Task: estimate the PBEsol result for Co substituting for Al in β1-Cu3Al in Fm-3m (1 in 8) (remark: doubtful).
Answer: substitution energy E_sub 1.51 eV

Q: What does mBEEF give for substitutional As on the Se site (2-fold site) in Ag2TeSe4 in Pbam (on 1 of 16 sublattice sites) (remark: doubtful: it includes the strain energy of another functional's geometry)?
A: The substitution energy E_sub is -0.40 eV.

Q: What does r2SCAN give for Pd substituting for Co in TiCo in Pm-3m (1 in 16) (remark: doubtful: it includes the strain energy of another functional's geometry)?
A: The substitution energy E_sub is 0.18 eV.

Task: estimate the HSE06 result for Sn substituting for In in Zr3InC in Cmcm (1 in 6).
Answer: substitution energy E_sub -0.71 eV

Task: estimate the r2SCAN result for substitutional Cs on the K site in KTaO3 in Pm-3m (on 1 of 8 sublattice sites) (remark: doubtful).
Answer: substitution energy E_sub 1.66 eV

Task: estimate the GAM result for In substituting for Hg (site 1 of 3) in Cd2Hg5Te7 in I-4m2 (1 in 10) (remark: doubtful: it includes the strain energy of another functional's geometry).
Answer: substitution energy E_sub -0.26 eV

Q: What does r2SCAN+rVV10+SOC give for Cd substituting for Ti in delta′-Ti2N in I41/amd (1 in 20) (remark: doubtful: it includes the strain energy of another functional's geometry)?
A: The substitution energy E_sub is 3.60 eV.

Task: estimate the PBEsol result for substitutional Fe on the vanadium site in D022 VPt3 in I4/mmm (on 1 of 9 sublattice sites).
Answer: substitution energy E_sub 1.30 eV

Q: What does PET-MAD-S 1.6 (machine-learned potential) give for Ag substituting for Ru in RuRh4Al5 in P4/mmm (1 in 4)?
A: The substitution energy E_sub is 1.35 eV.

Task: estimate the HSE06 result for Zr substituting for Ti in TiNiAl5 in R3m (1 in 4) (remark: doubtful: it includes the strain energy of another functional's geometry).
Answer: substitution energy E_sub 0.33 eV

Task: estimate the PBEsol result for substitutional Ba in alpha-Ta (on 1 of 32 sublattice sites).
Answer: substitution energy E_sub 4.12 eV

Q: What does r2SCAN give for substitutional Al on the Pb site (site 3 of 5) in Pb5CdSe3Te3 in Pmm2 (on 1 of 10 sublattice sites)?
A: The substitution energy E_sub is 0.60 eV.

Task: estimate the vdW-DF-C09 result for substitutional Rh on the Sr site in tetragonal SrHfO3 (on 1 of 6 sublattice sites) (remark: doubtful: it includes the strain energy of another functional's geometry).
Answer: substitution energy E_sub 9.47 eV

Task: estimate the HSE06 result for Hg substituting for In (site 2 of 2) in NaScIn2Cl6 in R3 (1 in 8).
Answer: substitution energy E_sub 1.67 eV

Task: estimate the r2SCAN result for Zn substituting for Sn in SrSn2 in P-3m1 (1 in 18) (remark: doubtful).
Answer: substitution energy E_sub 0.43 eV

Q: What does PBEsol give for substitutional Ni on the Cd site in CdAs2 in I4122 (on 1 of 8 sublattice sites)?
A: The substitution energy E_sub is 1.18 eV.

Task: estimate the PBEsol result for Ga substituting for Al in Ca2PdAl3 in R-3m (1 in 12).
Answer: substitution energy E_sub -0.21 eV

Q: What does PBEsol give for substitutional Sn on the Tl site in Na2AgTlF6 in R3 (on 1 of 4 sublattice sites)?
A: The substitution energy E_sub is -2.67 eV.

Task: estimate the r2SCAN+D3(BJ) result for substitutional Cu on the W site in D019 WIr3 in P63/mmc (on 1 of 6 sublattice sites).
Answer: substitution energy E_sub 1.48 eV

Q: What does BEEF-vdW give for Sn substituting for As (8-fold site) in Sr2Ag4SbAs3 in C222 (1 in 9) (remark: doubtful: it includes the strain energy of another functional's geometry)?
A: The substitution energy E_sub is 0.04 eV.

Task: estimate the PBEsol result for substitutional S on the C site (site 3 of 3) in Ti4TaAl2C3 in R3m (on 1 of 12 sublattice sites).
Answer: substitution energy E_sub -0.38 eV

Q: What does rev-vdW-DF2 give for substitutional Bi on the Sn site in TiSn2PtS8 in P-3m1 (on 1 of 6 sublattice sites)?
A: The substitution energy E_sub is 1.36 eV.

Q: What does r2SCAN give for substitutional Be on the Ni site in L12 Ni3Ge (on 1 of 24 sublattice sites)?
A: The substitution energy E_sub is -0.16 eV.

Task: estimate the r2SCAN+rVV10 result for substitutional W on the Si site in Co3Si in P63/mmc (on 1 of 6 sublattice sites).
Answer: substitution energy E_sub 1.41 eV

Task: estimate the HSE06 result for substitutional Fe on the Al site (site 4 of 4) in Ta2NbAl9 in I4/mmm (on 1 of 36 sublattice sites).
Answer: substitution energy E_sub 0.84 eV

Task: estimate the r2SCAN result for substitutional Al on the Sn site (5-fold site) in Ba2Ag4InSn3 in C222 (on 1 of 9 sublattice sites).
Answer: substitution energy E_sub 0.49 eV

Task: estimate the r2SCAN+D3(BJ) result for substitutional S on the O site in Nb2O2F3 in C2/c (on 1 of 8 sublattice sites) (remark: doubtful: it includes the strain energy of another functional's geometry).
Answer: substitution energy E_sub 3.43 eV

Task: estimate the r2SCAN+SOC result for substitutional Ga on the B site in LaNi4B in P6/mmm (on 1 of 6 sublattice sites) (remark: doubtful: it includes the strain energy of another functional's geometry).
Answer: substitution energy E_sub 1.13 eV

Task: estimate the r2SCAN result for substitutional Fe on the Ni site in Ni4AgIn in F-43m (on 1 of 16 sublattice sites) (remark: doubtful).
Answer: substitution energy E_sub 0.03 eV

Task: estimate the N12 result for substitutional Na on the Mg site in MgCN2 in R-3m (on 1 of 16 sublattice sites).
Answer: substitution energy E_sub 2.69 eV

Q: What does HSE06 give for substitutional Si on the As site (site 4 of 4) in In6GaP3As4 in R3m (on 1 of 16 sublattice sites) (remark: doubtful: it includes the strain energy of another functional's geometry)?
A: The substitution energy E_sub is 1.93 eV.

Task: estimate the SCAN+rVV10 result for substitutional I on the Te site in tetradymite-type Bi2Te2Se in R-3m (on 1 of 14 sublattice sites) (remark: doubtful: it includes the strain energy of another functional's geometry).
Answer: substitution energy E_sub -0.03 eV